DFT results

At the SevenNet-0 (machine-learned potential) level, lutetium niobate (LuNbO4) (P21/c) (remark: without LO-TO splitting) shows a highest phonon wavenumber at q = 0 (without LO–TO splitting) of 761 cm^-1.
At the r²SCAN level, ordered Mg0.25Hg0.25Zn0.5Te (P3m1) (remark: without LO-TO splitting) shows a highest phonon wavenumber at q = 0 (without LO–TO splitting) of 274 cm^-1.
According to PET-OMat-S (machine-learned potential), BY2 (R-3m) (on the lattice of Y2C) (remark: without LO-TO splitting) has a highest phonon wavenumber at q = 0 (without LO–TO splitting) of 451 cm^-1.
According to PBEsol, Mg2AuGaSe4 (I-42m) (at 4 GPa) (remark: without LO-TO splitting) has a highest phonon wavenumber at q = 0 (without LO–TO splitting) of 315 cm^-1.